Simulation summary

DD-PBE0 on HSE06 geometries run on diamond cubic elemental silicon (Fd3̄m), carbon–carbon defect pair (Cᵢ–Cᵢ), charge -1, spin 1/2, about Cs symmetry, nucleus: Si with 1 C at 1.79 Å and 3 Si at 2.33 to 2.38 Å, 1.79 Å from the atom with the most spin (remark: the isotropic part lacks core polarization) finished: isotropic hyperfine constant a(²⁹Si) = 24.5 MHz, anisotropic HF interaction constant b for ²⁹Si (defined by A∥ = a + 2b) = 0.78 MHz